Al2Mo3Ru3 (R32) by mBEEF => calculated band gap 0.00 eV
RbLiHfF6 (P312) by DFT (PBEsol) => volume 17.1 Å³ per atom
RbIF2 (P63/mmc) by DFT (r2SCAN) (remark: without LO-TO splitting) => highest zone-center phonon 465 cm⁻¹
InGa3As3N (Pm) by PET-MAD-S 1.6 (machine-learned potential) => volume 20.7 Å³ per atom
ordered Sn0.2Si0.8C (I-4m2) by PET-MAD-S 1.6+D3(BJ) (machine-learned potential) => elastic constant C44 189.8 GPa, Poisson's ratio (Hill average) 0.193, Vickers hardness (empirical estimate) 22.98 GPa, longitudinal speed of sound in a polycrystal 9.655 km/s, transverse speed of sound in a polycrystal 5.957 km/s, elastic Debye temperature 872.6 K
ThLi2Cs2O4 (C2/m), on the lattice of Rb2Li2ThO4 by HLE16 => mean electronic relative permittivity 3.103, long-wavelength refractive index (mean over directions) 1.762
Pt2MgSrSi2 (P-3m1) by hybrid DFT (HSE06) => calculated band gap 0.00 eV
LuAg2GaS4 (I-4) by MACE-MPA-0 (machine-learned potential) => elastic constant C44 17.53 GPa, Poisson's ratio (Hill average) 0.382, longitudinal speed of sound in a polycrystal 3.628 km/s, transverse speed of sound in a polycrystal 1.583 km/s, elastic Debye temperature 183.7 K
calcium disulfide (I4/mcm) by PET-OMat-S (machine-learned potential) => elastic constant C44 28.48 GPa, Poisson's ratio (Hill average) 0.245, longitudinal speed of sound in a polycrystal 5.960 km/s, transverse speed of sound in a polycrystal 3.462 km/s, elastic Debye temperature 413.0 K
CaCdAl8O14 (C2) by DFT (PBEsol) => volume 12.3 Å³ per atom
Y3MgN (Pm-3m) by DFT (PBEsol) => volume 22.4 Å³ per atom
Zn2AgZr (P4/mmm) by WC => calculated band gap 0.00 eV